First-principles data

When Hf₄MgGaN₂ in P-6m2 is calculated with optB88-vdW, the density of states within about 0.2 eV of the Fermi level is 0.421 states/eV per atom.

We ran vdW-DF on SrCu₂O₃ in Cmmm and found that its density of states within about 0.2 eV of the Fermi level is 0.315 states/eV per atom.